Calculated properties

compound  system  method  remark  result
a-HfO₂ (6.7 OH/nm²)  reaction O-H* + MoO2Cl2 → O-MoO2Cl* + HCl at a full inhibitor layer of bis(dimethylamino)dimethylsilane (bound by SiMe2(NMe2)2 + H* → SiC4H12N* + C2H7N; 1.7 per nm²), 1.19 nm² cell, gas at 10 Pa  transition-state theory on HSE06-D3(BJ)//r²SCAN+rVV10  not checked against measurements; a structure isn't fully relaxed; from a constrained structure, not a true saddle; one patch of a glass that a learned potential made; with estimated vibrations  kB T² d ln k/dT for the reaction from the adsorbed state at 400 °C 0.77 eV; log10 of the first-order rate constant for reaction of the adsorbed species, in s⁻¹, at 400 °C 7.4; log kb (base 10, backward reaction, s⁻¹) at 400 °C 12.8; base-10 logarithm of the reactive sticking coefficient, 400 °C 0.0
bare TiN(100)  reaction C6H9* + H2 → BuCCH + H* at a full inhibitor layer of 1-hexyne (bound by BuCCH → C6H9* + ½ H2; 5.6 per nm²), 1.78 nm² cell, gas at 10 Pa  transition-state theory on optB88-vdW//r²SCAN+rVV10  r2SCAN+rVV10 missed its lab check on layers' densities and losses; may be too slow, as its settled product isn't used  kB T² d ln k/dT for the reaction from the adsorbed state at 250 °C 0.59 eV; log10 of the first-order rate constant for reaction of the adsorbed species, in s⁻¹, at 250 °C 6.4; log kb (base 10, backward reaction, s⁻¹) at 250 °C 11.7; EA (Arrhenius) for volatile product desorption at 250 °C 1.51 eV; log10 of the desorption rate constant of the gaseous product in s⁻¹ at 250 °C 3.9; base-10 logarithm of the reactive sticking coefficient, 250 °C -14.3
clean ruthenium (0001) surface  reaction C11H19O2* + H2O → Hthd + OH* at a full inhibitor layer of 2,2,6,6-tetramethyl-3,5-heptanedione (enol) (bound by Hthd → C11H19O2* + ½ H2; 1.9 per nm²), 1.57 nm² cell, gas at 10 Pa  transition-state theory on optB88-vdW//r²SCAN+rVV10  r2SCAN+rVV10 missed its lab check on layers' densities and losses; the reference surface relaxed to a lower form  kB T² d ln k/dT for the reaction from the adsorbed state at 250 °C 0.51 eV; log10 of the first-order rate constant for reaction of the adsorbed species, in s⁻¹, at 250 °C 8.5; log kb (base 10, backward reaction, s⁻¹) at 250 °C 12.5; EA (Arrhenius) for volatile product desorption at 250 °C 1.26 eV; log10 of the desorption rate constant of the gaseous product in s⁻¹ at 250 °C 9.0; base-10 logarithm of the reactive sticking coefficient, 250 °C -1.0
a-SiO₂ (4.1 OH/nm²)  reaction O-H* + HfCl4 → O-HfCl3* + HCl at a full inhibitor layer of (dimethylamino)dimethyl(3,3,3-trifluoropropyl)silane (bound by SiMe2(C2H4CF3)(NMe2) + H* → SiC5H10F3* + C2H7N; 2.1 per nm²), 1.45 nm² cell, gas at 10 Pa  transition-state theory on ωB97M-V//r²SCAN+rVV10  not checked against measurements; one patch of a glass that a learned potential made; the slab has a lower form; with estimated vibrations  kB T² d ln k/dT for the reaction from the adsorbed state at 250 °C 0.95 eV; log10 of the first-order rate constant for reaction of the adsorbed species, in s⁻¹, at 250 °C 4.0; log kb (base 10, backward reaction, s⁻¹) at 250 °C 10.5; base-10 logarithm of the reactive sticking coefficient, 250 °C -5.5
clean copper (111) surface  reaction [C2H3O2]* + HfCpCl3 → Cl* + [C2H3O2]Hf(C5H5)Cl2* (HfCpCl3 = trichloro(cyclopentadienyl)hafnium) at a full inhibitor layer of acetic acid (bound by AcOH → C2H3O2* + ½ H2; 6.7 per nm²), 1.48 nm² cell, gas at 10 Pa  transition-state theory on rev-vdW-DF2//r²SCAN+rVV10  not checked against measurements; with estimated vibrations  kB T² d ln k/dT for the reaction from the adsorbed state at 250 °C 1.09 eV; log10 of the first-order rate constant for reaction of the adsorbed species, in s⁻¹, at 250 °C 2.2; log kb (base 10, backward reaction, s⁻¹) at 250 °C -0.8; log10 of the forward rate per site in s⁻¹ at 250 °C, ignoring the reverse reaction -9.0
bare W(110)  reaction C8H10N* + H2O → PhNMe2 + OH* at a full inhibitor layer of N,N-dimethylaniline (bound by PhNMe2 → C8H10N* + ½ H2; 2.0 per nm²), 1.48 nm² cell, gas at 10 Pa  transition-state theory on optB88-vdW//r²SCAN+rVV10  r2SCAN+rVV10 missed its lab check on layers' densities and losses; a higher saddle may lie on the way; a lower path may exist  kB T² d ln k/dT for the reaction from the adsorbed state at 250 °C 1.28 eV; log10 of the first-order rate constant for reaction of the adsorbed species, in s⁻¹, at 250 °C -2.4; log kb (base 10, backward reaction, s⁻¹) at 250 °C 1.6; base-10 logarithm of the reactive sticking coefficient, 250 °C -14.3
a-Si₃N₄ with 4.3 NH₂/nm² and 4.3 NH/nm²  reaction [C6H12BO2]* + Ru(tmm)(CO)3 → [C6H12BO2]Ru(tmm)(CO)2* + CO (Ru(tmm)(CO)3 = tricarbonyl(trimethylenemethane)ruthenium) at a full inhibitor layer of pinacolborane (bound by HBpin + H* → BC6H12O2* + H2; 1.7 per nm²), 1.16 nm² cell, gas at 10 Pa  transition-state theory on rev-vdW-DF2//r²SCAN+rVV10  not checked against measurements; its edge-sharing tetrahedra may be unusually reactive; one patch of a glass that a learned potential made; the slab has a lower form; with estimated vibrations  kB T² d ln k/dT for the reaction from the adsorbed state at 250 °C 2.24 eV; log10 of the first-order rate constant for reaction of the adsorbed species, in s⁻¹, at 250 °C -8.2; log kb (base 10, backward reaction, s⁻¹) at 250 °C 8.4; base-10 logarithm of the reactive sticking coefficient, 250 °C -22.3